Computed values

Task: estimate the PET-OMAD-S+D3(BJ) (machine-learned potential) result for LaAlSb₂S₆ (R3m, No. 160).
Answer: K_0 47 GPa

Q: What does PBEsol give for TiCo₅ (P-62m, No. 189)?
A: The K_0 is 224 GPa.

Task: estimate the PBEsol result for RuRh₂Pd (P4/mmm, No. 123).
Answer: K_0 276 GPa

Task: estimate the PBEsol result for MgLu₃O (Pm-3m, No. 221).
Answer: K_0 82 GPa

Q: What does HSE03+SOC give for Rb₄SSe (P4/mmm, No. 123)?
A: The K_0 is 16 GPa.

Q: What does PBEsol give for WNi₂Pt₂ (C2/m, No. 12)?
A: The K_0 is 286 GPa.

Task: estimate the PBEsol result for HfAgGa (Amm2, No. 38).
Answer: K_0 131 GPa

Task: estimate the PBEsol result for Sn₆S₅Se (P-3m1, No. 164).
Answer: K_0 61 GPa

Q: What does PET-OMAD-S (machine-learned potential) give for Al₄As₃Bi (P-43m, No. 215)?
A: The K_0 is 59 GPa.

Q: What does LDA give for NaTaO₂ (P6₃/mmc, No. 194)?
A: The K_0 is 179 GPa.

Q: What does PBEsol give for BaSr3Al8 (P3m1)?
A: The K_0 is 49 GPa.

Task: estimate the PET-OMat-S (machine-learned potential) result for TiNbMoGe (P4mm, No. 99).
Answer: K_0 163 GPa

Q: What does PET-OMat-S (machine-learned potential) give for Ir₂Si (Fm-3m, No. 225)?
A: The K_0 is 253 GPa.

Task: estimate the PBEsol result for Ir₃Pd₃Ge₂Si (P-6, No. 174).
Answer: K_0 219 GPa

Q: What does PBEsol give for cubic Laves phase ZrNi₂?
A: The K_0 is 183 GPa.

Task: estimate the PBEsol result for Ti₂Si₃ (Fdd2, No. 43).
Answer: K_0 149 GPa

Q: What does PBEsol give for Ca4LaYN4 (P2/m)?
A: The K_0 is 52 GPa.

Q: What does PET-MAD-S 1.6 (machine-learned potential) give for BaMgGa₃ (I-4m2, No. 119)?
A: The K_0 is 43 GPa.

Q: What does GFN1-xTB (tight binding) give for Al₆NP₅ (Pmm2, No. 25)?
A: The K_0 is 71 GPa.

Task: estimate the PBEsol result for C₂V₃Mo (P-3m1, No. 164).
Answer: K_0 247 GPa

Q: What does PBEsol give for LaIrGe (P4/nmm, No. 129)?
A: The K_0 is 79 GPa.

Task: estimate the PET-MAD-S 1.6+D3(BJ) (machine-learned potential) result for InGaSSe (Pm).
Answer: K_0 34 GPa

Task: estimate the PBEsol result for Pd₅Sn (C2, No. 5) (remark: doubtful: it relaxed to a cell whose proportions differ from the given one's by over 8%).
Answer: K_0 188 GPa

Q: What does MACE-MPA-0 (machine-learned potential) give for Ta₆AlGa (Pm-3, No. 200)?
A: The K_0 is 133 GPa.